Simulation summary

intermetallic SrAgAl₆ [P4/mmm, no. 123] / r2SCAN meta-GGA / calculated E_gap 0.0 eV
VPdAu [I4mm], (110) surface, 7.8 Å film / DFT (PBEsol) / E_surf 1.9 J/m2
PdAs2O6 [P-31m], (11-20) surface, 9.8 Å film / r2SCAN meta-GGA / ionization potential 6.8 eV
FeBi₂HfO₆ (iron bismuth hafnium oxide) [P2₁/c, no. 14] / HSE06 hybrid DFT (remark: doubtful) / calculated largest spacing between adjacent energy levels near the Fermi level 2.692 eV
intermetallic RhPd₄Cu₅ [P4/mmm, no. 123], neutral vacant copper site (site 2 of 3), 40-atom simulation cell / vdW-DF2 / density of states within about 0.4 eV of the Fermi energy 1.054 states/eV per atom / degree of spin polarisation around E_F -11.06 % / total spin moment m_s of the cell 5.117 μ_B / largest local magnetic moment (spin contribution) 0.810 μ_B
intermetallic Mg₄CuZn (100) [I422, no. 97], 16.4-Å-thick slab / DFT (PBEsol) / electron work function 3.5 eV
Ca2RuAg3O6 [C2/m] / PBEsol+DMFT (remark: not the ground state) / largest screened d-shell local moment in the paramagnetic phase 2.412 μ_B / largest unscreened (instantaneous) d-shell local moment 2.716 μ_B
ordered Sn₀.₅Ge₀.₅ [P4̄m2, no. 115], arsenic on the germanium site (next to 2 Ge and 2 Sn), on 1 of 16 sublattice sites / DFT-LDA (remark: doubtful) / substitution energy E_sub 0.2 eV
SrSi2 [P4332], Ge substituting for Si, 1 in 16 / DFT (PBEsol) / substitution energy E_sub -0.1 eV
SnPtS₃Se [C2/m, no. 12], neutral sulfur-on-selenium antisite defect, 48-atom simulation cell / DFT (PBEsol) / calculated largest spacing between adjacent energy levels near the Fermi level 0.611 eV / calculated energy of the lowest unoccupied state relative to the highest occupied state 0.611 eV
RbB₂NbO₆ [Pmn2₁, no. 31], molybdenum on the niobium site, on 1 of 4 sublattice sites / DD-RSH-CAM (remark: doubtful) / calculated largest spacing between adjacent energy levels near the Fermi level 4.566 eV
K₃NbSe₂Te₂ (110) [Fmm2, no. 42], 16.2-Å-thick slab / PET-OMat-S (machine-learned potential) / E_surf 0.1 J/m2